First-principles data

tetragonal Cs2O (#136) was studied in r²SCAN, where its crystallographic density Dx equals 4.42 g/cc, its energy relative to competing phases equals 83 meV per atom and its cohesive energy (E_coh) equals 2.43 eV atom⁻¹. Measurements on Cs2O (R-3m) find a density of 4.65 g/cm³ and a cohesive energy of 2.58 eV per atom (heats of formation).
Within r²SCAN, In2WO6 (Pbcn) (no spin) is found to have a crystallographic density Dx of 7.75 g/cc and a cohesive energy (E_coh) of 5.37 eV atom⁻¹.
Within r²SCAN, orthorhombic K2NiP (#63) is found to have a crystallographic density Dx of 2.74 g/cc, an energy relative to competing phases of 48 meV per atom and a density of states at the Fermi level of 0.26 per eV per atom.
tetragonal HfO6RuSr2 (#87) was studied in r²SCAN, where its crystallographic density Dx equals 7.10 g/cc, its energy relative to competing phases equals 8 meV per atom, its cohesive energy (E_coh) equals 6.17 eV atom⁻¹ and its density of states at the Fermi level equals 0.28 per eV per atom.
Within r2SCAN+rVV10, orthorhombic S3Zn2 (#31) is found to have a crystallographic density Dx of 3.75 g/cc, an energy relative to competing phases of 36 meV per atom and a cohesive energy (E_coh) of 3.26 eV atom⁻¹.
monoclinic Fe9Sn (#12) was studied in r²SCAN, where its crystallographic density Dx equals 8.21 g/cc, its energy relative to competing phases equals 25 meV per atom, its cohesive energy (E_coh) equals 4.50 eV atom⁻¹ and its density of states at the Fermi level equals 0.57 per eV per atom.
In2B3 (Immm) was studied in r²SCAN, where its crystallographic density Dx equals 5.69 g/cc, its energy relative to competing phases equals 321 meV per atom, its cohesive energy (E_coh) equals 4.35 eV atom⁻¹ and its density of states at the Fermi level equals 0.29 per eV per atom.
Within r2SCAN+rVV10, monoclinic Nb2Te5 (#10) is found to have a crystallographic density Dx of 6.87 g/cc, an energy relative to competing phases of 50 meV per atom, a cohesive energy (E_coh) of 4.16 eV atom⁻¹ and a density of states at the Fermi level of 0.52 per eV per atom.
NiSi3 (Cmcm) (no spin) was studied in r²SCAN, where its crystallographic density Dx equals 3.78 g/cc, its cohesive energy (E_coh) equals 4.83 eV atom⁻¹ and its density of states at the Fermi level equals 0.218 per eV per atom.
Sb3Te7 (R-3m) was studied in r2SCAN+rVV10, where its crystallographic density Dx equals 6.48 g/cc, its energy relative to competing phases equals 48 meV per atom, its cohesive energy (E_coh) equals 2.64 eV atom⁻¹ and its density of states at the Fermi level equals 0.44 per eV per atom.
Be4AlC2HS (P63mc) was studied in r²SCAN, where its crystallographic density Dx equals 2.04 g/cc and its cohesive energy (E_coh) equals 4.69 eV atom⁻¹.
Within r²SCAN, hexagonal CuMoO3 (#187) is found to have a crystallographic density Dx of 4.39 g/cc, an energy relative to competing phases of 234 meV per atom, a cohesive energy (E_coh) of 5.04 eV atom⁻¹ and a density of states at the Fermi level of 0.10 per eV per atom.